First-principles data

According to r²SCAN with HSE06 band edges, Nb on Si's site in Cd2Si2AsP3 in C2 has a unpaired electrons (charge +1) of 0.00, a unpaired electrons (charge 0) of 1 and a unpaired electrons (charge -1) of 2.

At the r²SCAN+rVV10 with HSE06 band edges level, Br substituting for Te (Br_Te) in Al2Te5 in No. 12 (site 4i at 0.41 0 0.12, in the growth that favours it most) (remark: further charges may be stable) shows a formation energy with Fermi level at valence band top (charge +1) of -0.13 eV and a formation energy with Fermi level at valence band top (charge -1) of 1.94 eV.

At the r²SCAN+rVV10 with HSE06 band edges level, Al substituting for Sn (Al_Sn) in BaZnSnS4 in No. 43 (site 16b at 0.07 0.38 0.29, in the growth that favours it most) (remark: further charges may be stable) shows a formation energy with Fermi level in mid gap of 0.31 eV.

According to r²SCAN with HSE06 band edges, the O vacancy (V_O) in Pb2ZrTiO6 (lead zirconate titanate 50/50) in No. 99 (site 1b at 0.5 0.5 0.41) (remark: further charges may be stable) has a transition level above valence band (+2/+1) of 3.01 eV, a transition level below conduction band (+2/+1) of 0.00 eV, a transition level above valence band (+1/0) of 3.01 eV and a transition level below conduction band (+1/0) of 0.00 eV.